PBEsol run on MnFeCo₃Ni₃ in P4mm, biaxial ε_∥ = +0.75%, (001) plane finished: lattice strain Δd/d_0 of the (001) planes = -0.819 %
PBEsol run on TaSiAs in P4/nmm, biaxial ε_∥ = -0.5%, (001) plane finished: lattice strain Δd/d_0 of the (001) planes = 0.262 %
PBEsol run on ordered Cs₀.₅K₀.₅HF₂ in I422, biaxial ε_∥ = +1.6%, (001) plane finished: lattice strain Δd/d_0 of the (001) planes = -1.108 %
PBE run on LaB₂C₂ in P4/mbm, biaxial ε_∥ = +2%, (001) plane finished: lattice strain Δd/d_0 of the (001) planes = -0.914 %
PBE run on ordered ZnS₀.₅Se₀.₅ in P-4m2, biaxial ε_∥ = +3%, (001) plane finished: lattice strain Δd/d_0 of the (001) planes = -3.472 %
PBEsol run on RhCuAl₂ in P4/mmm, biaxial ε_∥ = -1%, (001) plane finished: lattice strain Δd/d_0 of the (001) planes = 1.381 %
PBE run on TaW6 in I4/mmm, -1.5% biaxial strain in the (001) plane finished: lattice strain Δd/d_0 of the (001) planes = 1.252 %
PBE run on Pb₂RuNbO₆ in P4/mmm, biaxial ε_∥ = -1%, (001) plane finished: lattice strain Δd/d_0 of the (001) planes = 0.638 %
r2SCAN run on TaMoCuAl₅ in P4/mmm, biaxial ε_∥ = -1%, (001) plane finished: lattice strain Δd/d_0 of the (001) planes = 0.484 %
PBE run on Pb2TiNbO6 in P4/mmm, -1.5% biaxial strain in the (001) plane finished: lattice strain Δd/d_0 of the (001) planes = 1.185 %
PBEsol run on Fe₂CoNi in P4/mmm, biaxial ε_∥ = +2%, (001) plane finished: lattice strain Δd/d_0 of the (001) planes = -2.514 %
PBEsol run on ordered Hf₀.₅Ti₀.₅O₂ in I-4m2, biaxial ε_∥ = +1%, (001) plane finished: lattice strain Δd/d_0 of the (001) planes = -1.309 %
PBEsol run on Cs₂BaSnI₆ in P4/m, biaxial ε_∥ = -0.5%, (001) plane finished: lattice strain Δd/d_0 of the (001) planes = 0.186 %
PBEsol run on ordered Ga₀.₅Al₀.₅As in P-4m2, biaxial ε_∥ = -4.5%, (001) plane finished: lattice strain Δd/d_0 of the (001) planes = 4.170 %
PBE run on ordered GaP₀.₂₅As₀.₇₅ in I-42m, biaxial ε_∥ = -3%, (001) plane finished: lattice strain Δd/d_0 of the (001) planes = 2.487 %
r2SCAN run on stannite copper cadmium tin sulfide in I-42m, biaxial ε_∥ = +2.4%, (001) plane finished: lattice strain Δd/d_0 of the (001) planes = -3.263 %
LDA run on Hg2SnSe4 in I-4, -1% biaxial strain in the (001) plane finished: lattice strain Δd/d_0 of the (001) planes = 1.208 %
PBE run on MoAl₂ in P4/mmm, biaxial ε_∥ = -1.5%, (001) plane finished: lattice strain Δd/d_0 of the (001) planes = 0.805 %
PBE run on Cd₂ZnTe₃ in I-4m2, biaxial ε_∥ = -3%, (001) plane finished: lattice strain Δd/d_0 of the (001) planes = 3.548 %
r2SCAN run on chalcopyrite copper gallium diselenide, biaxial ε_∥ = +1.2%, (001) plane finished: lattice strain Δd/d_0 of the (001) planes = -1.399 %
PBEsol run on CaPd₂P₂ in I4/mmm, biaxial ε_∥ = +3%, (001) plane finished: lattice strain Δd/d_0 of the (001) planes = -2.747 %
PBE run on NaMgSb in P4/nmm, biaxial ε_∥ = -1.2%, (001) plane finished: lattice strain Δd/d_0 of the (001) planes = 0.714 %
PBEsol run on MnFe₂Ni₉ in P4/mmm, biaxial ε_∥ = +1%, (001) plane finished: lattice strain Δd/d_0 of the (001) planes = -1.151 %
PBE run on ordered Mo₀.₅W₀.₅O₃ in P4mm, biaxial ε_∥ = -2.4%, (001) plane finished: lattice strain Δd/d_0 of the (001) planes = 5.015 %